Simulation summary

Fr2ThI6 (P-3m1); HISS (remark: doubtful); electron effective mass m*: 1.23 m0
vanadium cadmium chloride (V₂CdCl₆) (C2/m), sheet, 2 layers; HSE06 (remark: not the ground state); electron effective mass m*: 0.59 m0
ZnAlNO (Pca21); r2SCAN; electron effective mass m*: 0.31 m0
rubidium palladium oxide (Rb₂PdO₂) (Immm); MS0; electron effective mass m*: 1.90 m0
MgV2Cl6 (C2/m), sheet, 1 layer; rVV10 (remark: not the ground state; doubtful); electron effective mass m*: 1.17 m0
stibnite (Sb₂S₃); r2SCAN+D3(BJ); electron effective mass m*: 0.41 m0
GaPbIO6 (P312); r2SCAN; electron effective mass m*: 0.51 m0
PbFAt (P4/nmm); rev-vdW-DF2; electron effective mass m*: 0.37 m0
MgCd₃Zn₂Te₂Se₄ (Cm); r2SCAN; electron effective mass m*: 0.12 m0
scandium selenide (ScSe₂) (P1̄); r2SCAN; electron effective mass m*: 0.51 m0
BiSbSeTe2 (R3m), sheet, 1 layer; rSCAN; electron effective mass m*: 0.12 m0
ordered In₀.₈Al₀.₂As₀.₆Sb₀.₄ (Cm); HSE06 (remark: doubtful: the gap is so narrow that the bands may be inverted); electron effective mass m*: 0.03 m0
CsRb3Tl2Cl10 (Pmm2); optB88-vdW; electron effective mass m*: 0.68 m0
zirconium tungsten oxide (ZrW₂O₈) (P3̄m1); HSE06+D3(BJ); electron effective mass m*: 0.80 m0
Cu₃AgCd₂Ge₂S₄Se₄ (C2); TASK; electron effective mass m*: 0.16 m0
Cd3ZnSe3Te (Cm); LDA (remark: doubtful: the gap is so narrow that the bands may be inverted); electron effective mass m*: 0.04 m0
Cs5F4Cl (C2/m); EV93; electron effective mass m*: 0.46 m0
Sc₂Bi₂Sb₂Te₉ (Cm); r2SCAN+D3(BJ) (remark: doubtful: differences from other cells or methods may come from unequal k-meshes, smearings or other settings); electron effective mass m*: 1.05 m0
CdBiAsO₅ (P1̄); LAK; electron effective mass m*: 1.13 m0
ordered Al₀.₇₅Ga₀.₂₅Se₀.₅S₀.₅ (Cm); rev-vdW-DF2 (remark: doubtful); electron effective mass m*: 0.72 m0
K4Mg4As2BiSb (I4mm); PBEsol; electron effective mass m*: 0.12 m0
Cs2AgBiCl6 (I4/m); SG4; electron effective mass m*: 0.38 m0
Na3SbCo2O6 (C2/m); HISS; electron effective mass m*: 0.46 m0
magnesium lead sulfide (MgPb₂S₃) (P3̄m1); r2SCAN; electron effective mass m*: 0.30 m0